First-principles data

| compound | system | theory | d(Ge–Ge) for the bond to the leaving group [angstrom] | abs(ν_imag) [1/cm] |
|---|---|---|---|---|
| the third transition state in the aqueous cleavage of the Ge-Ge bond of GeHF2-GeH3 (a cluster model of germanium) by HF | 3 further explicit waters, etchant at 1 mol/L, associative path; at this point: H transfer | B3LYP-D4/C-PCM | 4.052 | 494 |
| the fourth transition state in the aqueous cleavage of the Ge-Ge bond of Ge(SiH3)2(OH)-GeH3 (a cluster model of SiGe) by water | 3 further explicit waters, in pure water, associative path; at this point: H transfer | B3LYP-D4/C-PCM | 4.224 | 510 |